First-principles data

| formula | case | functional | remark | result |
|---|---|---|---|---|
| interstitial B in the W(100) subsurface | 1.2 B/nm², most stable site at depth ≤ 2.15 Å | rev-vdW-DF2 | a host atom moved far off its site | B height above the topmost atoms of the clean surface -0.75 Å; B–W NN distance 2.18 Å; Bader charge of the boron atom -0.92 e |
| subsurface interstitial B under the Ni/Si-terminated NiSi(010) surface | axes b < a < c, 1.7 B atoms/nm², most stable site up to 2.15 Å deep | rev-vdW-DF2 | a host atom moved far off its site; metastable, as a structure with a displaced host atom lies over 1 eV lower | B height above the topmost atoms of the clean surface -1.50 Å; B–Si NN distance 2.05 Å; B–Ni NN distance 2.06 Å; Bader charge of the boron atom -1.32 e |